bare TiN(100) versus amorphous SiO2 with 4.1 OH per nm², initial uptake of dicarbonyl(cyclopentadienyl)(ethyl)ruthenium with no inhibitor, precursor at 10 Pa by transition-state theory on optB88-vdW//r²SCAN+rVV10 (no better than guessing on published processes) (remark: r2SCAN+rVV10 missed its lab check on sticking probabilities; first steps on ideal surfaces, not a film's selectivity; one patch of a glass that a learned potential made; the limits are for a further step that takes 1 s or no time; the slab has a lower form; this approach missed its lab check on selectivity; uptake on SiO2 is rough; uptake on TiN(100) may be too high) => lower bound of log10 of the TiN(100)-to-SiO2 uptake-rate ratio at 150 °C 2.0, upper estimate of the log10 relative uptake rate, TiN (100) versus SiO2, at 150 °C 3.1